Simulation summary

Li2MgSiTe4 in #82 was studied in DFT-r2SCAN, where its ρ equals 3.88 g/cm^3, its energy relative to competing phases equals 4 meV atom⁻¹ and its energy of cohesion equals 3.08 eV/atom. Sc3O4 in #227 was studied in DFT-r2SCAN, where its reflectance contrast between polarisations at 633 nm equals 0 points, its ⟨ε_2^inter⟩ (λ = 800–2500 nm) equals 4.5, its volume-normalized absorption cross-section of a small spherical particle in water, averaged over λ = 700–1350 nm equals 38.2 μm² per μm³ and its volume-normalized absorption cross-section of a small spherical particle in water, averaged over λ = 400–700 nm equals 4.9 μm² per μm³. Rh2WO6 in P-31m (temperature: 300) was studied in Boltzmann equation in the hybrid HSE06, where its mean phonon thermal conductivity at 300 K from Boltzmann transport with the HSE06 hybrid functional equals 32.97 W m⁻¹ K⁻¹, its lowest directional lattice thermal conductivity at 300 K from the Boltzmann transport equation with HSE06 equals 29.21 W m⁻¹ K⁻¹, its highest-to-lowest directional ratio of lattice thermal conductivity κ_l at 300 K obtained by solving the BTE with HSE06 equals 1.19, its average phonon broadening relative to mode frequency at 300 K from the BTE with the HSE06 hybrid functional equals 0.90 % and its wave-like tunneling fraction of κ_L at 300 K from the Boltzmann transport equation with HSE06 equals 1.00 %. La3AlTiS7 in #173 was studied in DFT-r2SCAN, where its ΔH_f equals -2.14 eV/atom. PbSbSeSF in #12 was studied in r2SCAN+rVV10, where its shear modulus G equals 14 GPa and its tensile modulus equals 36 GPa. Within DFT-r2SCAN, Sr2RhCd in #11 is found to have a ⟨ε_2^inter⟩ (λ = 800–2500 nm) of 23.5, a volume-normalized absorption cross-section of a small spherical particle in water, averaged over λ = 700–1350 nm of 7.3 μm² per μm³ and a volume-normalized absorption cross-section of a small spherical particle in water, averaged over λ = 400–700 nm of 22.1 μm² per μm³. Within Boltzmann equation in r2SCAN+U, ordered W0.5Mo0.5O2 in #113 (remark: without scattering by spins) is found to have a ratio of maximum to minimum directional lattice thermal conductivity at 300 K from the Boltzmann transport equation with r2SCAN+U of 1.03, a lattice thermal conductivity along the least conductive direction at 300 K (BTE, r2SCAN+U) of 30.08 W m⁻¹ K⁻¹ and an isotropically averaged lattice contribution to the thermal conductivity at 300 K (DFT+U, r2SCAN functional) of 30.7 W m⁻¹ K⁻¹. Te4Se in #152 (wavelength: 940, thickness: 600, diameter: 5, bias: 1.2, gap: HSE06, bands: hse06) was studied in a photodiode's simulation (drift-diffusion, with HSE06's gap and carriers and r2SCAN+rVV10's spectrum), where its bandwidth (BW) as a photodiode equals 59.72 GHz, its quantum efficiency under 940 nm illumination equals 100 %, its bandwidth-efficiency product (BEP) equals 59.72 GHz and its J_sat equals 18254.2 A/cm². Co5Ge2B(112) surface in #140 was studied in DFT-r2SCAN, where its workfunction equals 4.70 eV. Within DFT-r2SCAN, the (111) surface of SmNiB4 in Cmmm (no spin) is found to have a surface energy of 1.73 J/m2. Within r2SCAN+rVV10, SnGe2Te3 in #156 is found to have a shear modulus G of 16 GPa and a tensile modulus of 41 GPa. Within DFT-r2SCAN, ZnSi2PN5(110) surface in #36 is found to have an ionization potential of 5.92 eV. Within PBEsol, with the gap widened to HSE06's, BaCu2Se2 in I4/mmm is found to have an electronic part of the relative permittivity after widening the bandgap to that of HSE06 of 11.0 and a total (electronic + ionic) dielectric constant with the gap shifted to that of HSE06 of 38.6. orthorhombic CaVO3(100) surface was studied in DFT-r2SCAN, where its surface energy equals 1.06 J/m2. Ca4Pd in #139 was studied in DFT-r2SCAN (remark: the magnetic order is undecided), where its magnetization M equals 0.11 μ_B/atom. Ga4GeO4(310) surface in #82 was studied in DFT-r2SCAN, where its surface energy equals 0.68 J/m2. Within DFT-r2SCAN, BaN4 in #62 is found to have a ΔH_f of -0.35 eV/atom. Within DFT-r2SCAN, ScCr(BO3)2 in #148 is found to have a ΔH_f of -2.90 eV/atom. LaScO3 in #140 was studied in DFT-r2SCAN, where its magnetization M equals 0.00 μ_B/atom. Bi(IO3)(SO4) in #14 was studied in DFT-r2SCAN, where its K_0 equals 37 GPa. Within DFT-r2SCAN, Lu3Au3Bi4 in I-43d is found to have a shear modulus G of 34 GPa and a tensile modulus of 90 GPa. NaMgBi in #61 was studied in DFT-r2SCAN, where its ΔH_f equals -0.47 eV/atom. SrMgCd2O4 in #31 was studied in DFT-r2SCAN, where its hydrostatic piezoelectric coefficient d_h equals 9.0 pC/N, its lowest eigenvalue of the piezoelectric strain tensor d_3jk (field along polar axis 3) equals -28.6 pC/N, its largest shear piezoelectric strain constant equals 63.6 pC/N and its maximum thickness-shear electromechanical coupling coefficient k² equals 43.6 %. Within Meep, on r2SCAN+rVV10 with the gap of HSE06, BiInN2 in #62 is found to have a wire-grid PER at 193 nm of 26.4 dB and a wire-grid transmission for the passed polarisation at 193 nm of 28 %. Y2AgInTe4(0001) surface in #160 was studied in r2SCAN+rVV10, where its surface energy equals 0.25 J/m2. MgZn2Sb2 in #164 was studied in DFT-r2SCAN, where its K_0 equals 53 GPa. SrLaNiO4 in I4mm (double counting: following, bands: r2scan, kelvin: 600) was studied in r2SCAN+DMFT at 600 K, paramagnetic, with an assumed rate for phonons, where its DMFT-calculated dc resistivity in the PM phase at 600 K equals 199 μΩ-cm. Within DFT-r2SCAN, BiNbO4 in #15 is found to have a ΔH_f of -2.29 eV/atom. CoOs2As6 in P-1 was studied in DFT-r2SCAN, where its ΔH_f equals -0.27 eV/atom. Within DFT-r2SCAN, ScGeSbTe4 in Pnma is found to have a ΔH_f of -0.54 eV/atom. Within r2SCAN+rVV10, PbS2(001) surface in #3 is found to have a surface energy of 0.20 J/m2. Cu2NiO3 in #59 was studied in r2SCAN+U, where its K_0 equals 127 GPa.